MeCpH adsorbed on Rh(111) (MeCpH: 1-methylcyclopentadiene) was studied in detailed balance with unit sticking on r2SCAN+rVV10//rev-vdW-DF2 (remark: the same calculation in rev-vdW-DF2 missed its lab check on binding energies; the slab's lower magnetic state isn't used), where its log10 of the desorption rate constant in s⁻¹ (200 °C) equals -10.7, its log10 of the desorption rate constant in s⁻¹ (300 °C) equals -5.6 and its log10 of the desorption rate constant in s⁻¹ (400 °C) equals -2.0.

a two-step thermal ALD cycle for Ru on Ru(0001) (Ru(cymene)(chd) followed by N$_2$O) (doses: 10 Pa for 2 s then 100 Pa for 10 s, with 5 s purges, chd: 1,3-cyclohexadiene, cymene: p-cymene) was studied in a mean-field microkinetic model on rev-vdW-DF2 (worse than guessing on published processes) (remark: this model missed its lab check; the model has no sink for the precursor's carbon, so any that stays limits growth; self-limited growth, with solid C favoured), where its net Ru growth per cycle (300 °C) equals 1.2 atoms/nm².

the splitting of surface-bound CH$_3$CH$_2$C into surface-bound CH$_3$CHC and one hydrogen adatom on the nickel/silicon-terminated (010) face of NiSi (b the shortest axis, c the longest) was studied in rev-vdW-DF2 (remark: not checked against measurements), where its reaction energy (each species adsorbed separately) equals -0.20 eV.

a single adatom of Nb on a one-layer-thick MoS$_2$ sheet (before reaction with the surface) was studied in HSE06+D3(BJ)//r2SCAN+rVV10 (remark: the same calculation in r2SCAN+rVV10 missed its lab check), where its binding energy against the free atom (positive if bound) equals 2.85 eV.

Within ωB97M-V//ωB97X-D3(BJ), the loss of SH from TiH$_3$(SH) to give TiH$_3$ in the gas phase (remark: not checked against measurements) is found to have a bond dissociation energy at 0 K of 3.10 eV.

Within PBEsol on rescaled r2SCAN geometries, a suspended 0.86 nm diameter [100]-oriented nanowire of NiSi$_2$ (space group Fm$\bar{3}$m) (24 atoms per unit cell, composition Ni$_8$Si$_{16}$, T = 300 K, transport along the wire axis) (remark: not checked against measurements; run without spin, though it may be magnetic) is found to have a ballistic conductance of 5.46 G₀, a ballistic conductance per cross-sectional area of 0.728 ×10¹⁵ S/m², a ratio to the bulk's ballistic conductance per area of 1.32 and a ratio to the bulk's conductivity (at the same constant relaxation time) of 0.679.

The reaction Hf(OtBu)4 → C16H35HfO4* + H* (by C-H scission; Hf(OtBu)4 = tetrakis(tert-butoxo)hafnium) at a full inhibitor layer of trimethoxy(propyl)silane (bound by Si(nPr)(OMe)3 → SiC5H13O2* + CH2O* + ½ H2; 2.0 per nm²), less one molecule per cell, on bare W(110) (1.48 nm² cell) was studied in r2SCAN+rVV10 (remark: the reference layer relaxed to a lower form), where its Bader charge of the reacting W atom at the transition state equals 0.25 e, its Bader charge of the reacting C atom at the transition state equals -0.24 e and its Bader charge of the reacting H atom at the transition state equals -0.15 e.

Interstitial Cu ($\mathrm{Cu_{i}}$) diffusion in ZrB$_2$ (space group P6/mmm) was studied in r2SCAN, where its magnetic moment of Cu (in the lowest state) equals 0.0 μB, its relaxation volume (in the lowest state) equals 21.2 Å³ and its shortest Cu-B distance (in the lowest state) equals 2.00 Å.

InP:Si (F-43m, N_Si = 6.1×10²⁰ cm⁻³, 3.12% of P sites) (without spin-orbit coupling, r2SCAN+rVV10 cell size and shape kept as before doping, periodically spaced neutral dopants) was studied in r2SCAN (remark: not checked against measurements), where its Fermi level below the valence band edge (undoped host with as many holes in jellium) equals 0.175 eV.

Within r2SCAN, Ga-vacancy-assisted migration of Ga-site Zr in wurtzite GaN (space group P6$_3$mc) (path: the lowest for long-range travel, charge -2) (remark: not checked against measurements) is found to have a migration barrier of 2.66 eV.

Within HSE06 (relaxed in HSE06), interstitial H in amorphous In-Ga oxide (In:Ga = 2:1) (180-atom sample no. 3, Fermi level at the conduction band minimum, against ½H2) (remark: a learned potential made the glass; not checked against measurements; includes a lasting rearrangement of the glass) is found to have a formation energy at the most stable site (charge -1, as a hydroxyl beside two trapped electrons) of 0.22 eV.

Within r2SCAN, InNbS2 (space group P-6m2) is found to have a lattice constant a of 3.325 Å and a lattice constant c of 8.714 Å.

The reaction PH2* → PH* + H* (decomposition of an adsorbed fragment; the group's H moves to a surface Si atom that is two bonds from its site, and its P atom bonds to a surface Si atom that is two bonds from its site) at the two atoms of one dimer (Si-PH2 and Si-H) on otherwise clean Si(001)-2×1 under −3.0% in-plane strain (periodic surface cell, 2.22 nm²) was studied in r2SCAN+rVV10 (remark: a bare dimer is flat rather than buckled in some state), where its zero-point correction to the activation barrier equals -0.11 eV and its zero-point correction to the reaction energy equals 0.00 eV.

AlCl_ads on molybdenum (111) was studied in RPBE//rev-vdW-DF2 (remark: the same calculation in rev-vdW-DF2 missed its lab check on binding energies; some starts fell apart, so it may be short-lived), where its harmonic free energy of adsorption at 10 Pa (200 °C) equals -1.84 eV, its harmonic free energy of adsorption at 10 Pa (300 °C) equals -1.60 eV and its harmonic free energy of adsorption at 10 Pa (400 °C) equals -1.36 eV.

gaseous BiF4 (name: bismuth tetrafluoride) was studied in ωB97M-V//ωB97X-D3(BJ) (remark: not checked against measurements; unsure, as CCSD(T) disagrees), where its vertical ionization energy equals 11.75 eV and its adiabatic ionization energy equals 11.32 eV.

The reaction O-H* + SiHCl3 → O-SiHCl2* + HCl on amorphous Si$_2$N$_2$O (1.7 NH$_2$/nm², 3.4 OH/nm², 3.4 NH/nm²) (simulation cell cross-section 1.18 nm²) was studied in r2SCAN+rVV10 (remark: not checked against measurements; its edge-sharing tetrahedra may be unusually reactive; one patch of a glass that a learned potential made; the slab has a lower form), where its reaction energy (from the separated reactants to the separated products) equals -0.56 eV.